Compound, Space group, System, Functional, Result
monoclinic Pt3Si (110) surface, -, 4.5 Å film, HSE06 hybrid DFT, calculated band gap Eg 0.00 eV
Ag3InTiSe4, P-43m, -, TPSSh, calculated largest eigenvalue gap in the neighborhood of the Fermi level 2.011 eV; calculated E_LUMO − E_HOMO 2.011 eV
BaFeCoP2, I-4m2, "neutral Fe vacancy, 25-atom cell", DFT-LDA, electronic density of states near the Fermi level (within about 0.4 eV) 0.604 states/eV per atom
SrRh2SiAs (100) surface, I4mm, 6.2 Å film, MS-B86bl, work function 3.70 eV